First-principles data

compound; symmetry; system; theory; remark; result
HfO2; Pca21; N_{O}-Zr_{Hf} associate, charge 0, spin 1/2, on the O site with 3 Hf at a mean 2.10 Å, about C1 symmetry, nucleus: Zr with 6 O at 2.04 to 2.24 Å and 1 N at 2.19 Å, part of the defect, 2.19 Å from the atom with the most spin; r2SCAN on HSE06 geometries; the electron may be partly the host's own; net unpaired spin inside the atomic Voronoi polyhedron -0.008 electrons
4H-SiC; -; Al_{Si}-Mg_{Si} associate, 4H polytype, charge 0, spin 3/2, on the hexagonal site of Si and the quasi-cubic site of Si, about Cs symmetry, nucleus: Si with 4 C at 1.86 to 1.89 Å, 3.69 Å from the atom with the most spin, mean of 2 alike; hybrid DFT (HSE06); -; "net unpaired spin inside the atomic Voronoi polyhedron 0.002 electrons; l = 0 projected spin population in the atom's PAW sphere -0.003 electrons; integrated p spin density inside the atomic PAW sphere -0.004 electrons; d contribution to the site's PAW-sphere spin magnetisation 0.009 electrons"